First-principles data

At the r2SCAN level, Ca$_2$MgPd$_4$Sb$_3$ (P-4m2) shows a ρλ along the worst axis of 21.2 ×10⁻¹⁶ Ω m².
At the r2SCAN level, YScP$_2$ (R-3m) shows a ρλ along the worst axis of 65.8 ×10⁻¹⁶ Ω m².
According to r2SCAN, TiAlB4 (Immm) has a ρλ along the worst axis of 19.9 ×10⁻¹⁶ Ω m².
At the r2SCAN level, Sc$_2$InAl (Cmmm) shows a ρλ along the worst axis of 18.3 ×10⁻¹⁶ Ω m².
At the r2SCAN level, CuZn2Ga (Cmcm) shows a ρλ along the worst axis of 16.7 ×10⁻¹⁶ Ω m².
At the r2SCAN level, Ta$_2$Ni$_3$Al (P6$_3$/mmc) shows a ρλ along the worst axis of 13.5 ×10⁻¹⁶ Ω m² and a transport spin polarization P$_t$ of 7 %.
According to r2SCAN, HfTi$_4$Mn$_5$ (P4/mmm) has a ρλ along the worst axis of 33.8 ×10⁻¹⁶ Ω m² and a transport spin polarization P$_t$ of -33 %.
At the r2SCAN level, Hf$_6$ZnIn (P4/mmm) shows a ρλ along the worst axis of 16.8 ×10⁻¹⁶ Ω m².
At the r2SCAN level, Hf$_3$NbAl$_8$ (R3m) shows a ρλ along the worst axis of 20.2 ×10⁻¹⁶ Ω m².
According to r2SCAN, CrPd$_2$Ag (P4/mmm) has a ρλ along the worst axis of 13.1 ×10⁻¹⁶ Ω m².
According to r2SCAN, DyZn5Al3 (I4/mmm) has a ρλ along the worst axis of 29.9 ×10⁻¹⁶ Ω m².
According to r2SCAN, MgRuGa2 (Cmcm) has a ρλ along the worst axis of 47.5 ×10⁻¹⁶ Ω m².
At the r2SCAN level, TaRh$_3$Zn$_2$ (Cmmm) shows a ρλ along the worst axis of 36.1 ×10⁻¹⁶ Ω m².
According to r2SCAN, Zr$_2$V$_3$Co (Amm2) has a ρλ along the worst axis of 32.8 ×10⁻¹⁶ Ω m² and a transport spin polarization P$_t$ of 28 %.
According to r2SCAN, Ca4Pt4Ge3 (C2/c) has a ρλ along the worst axis of 67.9 ×10⁻¹⁶ Ω m².
At the r2SCAN level, MgCu$_4$Al$_8$ (I4/mmm) shows a ρλ along the worst axis of 16.3 ×10⁻¹⁶ Ω m².